First-principles data

Au (Fm-3m); optB88-vdW; bulk modulus K 147 GPa [measured: bulk modulus 169 GPa (298 K)]
Se (Pm-3m); PBE+D3; bulk modulus K 78 GPa [measured: Se (hexagonal, P3121): bulk modulus 7.9 GPa (piston displacement)]
rhombohedral YSc₂In₂N₅ (R3m, rhombohedral); PET-OMAD-S (machine-learned potential); bulk modulus K 178 GPa
tetragonal Fe₄Co₃Ni (I4/mmm, tetragonal); PBE; bulk modulus K 189 GPa
hexagonal TiTaN₂ (P-6m2, hexagonal); MACE-MPA-0 (machine-learned potential); bulk modulus K 287 GPa
Nb; r2SCAN; bulk modulus K 175 GPa [measured: bulk modulus 169 GPa (bcc)]
hexagonal Cu₅Co₃ (P-6m2, hexagonal); EAM (force field); bulk modulus K 132 GPa
orthorhombic TaWRu₂ (Pmmm, orthorhombic); MACE-MPA-0 (machine-learned potential); bulk modulus K 242 GPa
trigonal CuZn₃O₄ (P3m1, trigonal); MACE-MPA-0 (machine-learned potential); bulk modulus K 128 GPa
rhombohedral SnSi₆Ge₇ (R3, rhombohedral); PET-OMat-S (machine-learned potential); bulk modulus K 67 GPa
rhombohedral Zn₂TiGeO₆ (R3, rhombohedral); MACE-MPA-0 (machine-learned potential); bulk modulus K 161 GPa
orthorhombic CoCu₂Al (Immm, orthorhombic); PET-OMat-S (machine-learned potential); bulk modulus K 150 GPa